According to r2SCAN+rVV10, an inhibitor layer of pyrrole (bound by pyrrole → C4H4N* + ½ H2) on pristine Mo(110) (lateral cell area 1.54 nm², 0.7 molecules per square nanometre) has a mean C-Mo bond length to the surface of 2.36 Å, a mean N-Mo bond length to the surface of 2.20 Å, a mean qB of the largest adsorbed fragment of each molecule of -0.80 e and an inhibitor-induced change in the dipole moment of the cell, relative to the uninhibited surface, positive if its positive end points away from the surface of 0.51 e Å.